Computed values

BBaBiO4 in P21/m, evaluated at temperature T = 600 K
functional: DFT-r2SCAN
frequency below which heat is carried in 100 nm grains (50%): 47 cm-1
frequency below which heat is carried in 100 nm grains (90%): 256 cm-1

As4GeZn2 in Pnma, evaluated at temperature T = 300 K
functional: DFT-r2SCAN
frequency below which heat is carried in 100 nm grains (50%): 47 cm-1
frequency below which heat is carried in 100 nm grains (90%): 99 cm-1